First-principles data

DFT-PBEsol gives a (10$\bar{1}$1)-oriented Ge6 Mn6 Y1 surface (space group P6/mmm) (3.9 Å thick layer) a DOS near E$_F$ (about ±0.2 eV) of 0.837 states/eV per atom, an electron spin polarization in an energy window around E$_F$ of 23.18 % and a highest spin magnetic moment among all atomic sites of 2.729 μB.